Within r2SCAN, Mg$_{2}$AgAl in Fm$\bar{3}$m, cubic is found to have a ΔE$_{f}$ of 0.0 eV/atom.
MnIr$_{4}$Ga$_{6}$Ge$_{2}$ in I4$_{1}$22, tetragonal was studied in r2SCAN, where its ΔE$_{f}$ equals -0.3 eV/atom.
Li2FeRhO4 in P2/m was studied in r2SCAN+U, where its ΔE$_{f}$ equals -1.7 eV/atom.
zinc hexafluorogermanate in Fm$\bar{3}$m, cubic was studied in r2SCAN, where its ΔE$_{f}$ equals -2.6 eV/atom.
Within LDA, rock-salt YTe in Fm-3m is found to have a ΔE$_{f}$ of -1.4 eV/atom.
GeMoSe$_{4}$ in P$\bar{3}$m1, trigonal was studied in vdW-DF-cx, where its ΔE$_{f}$ equals -0.4 eV/atom.
Nb4C3O2 in R-3m was studied in r2SCAN, where its ΔE$_{f}$ equals -1.3 eV/atom.
TaNb$_{2}$B$_{3}$O$_{12}$ in I4$_{1}$/amd, tetragonal was studied in HSE06, where its ΔE$_{f}$ equals -2.7 eV/atom.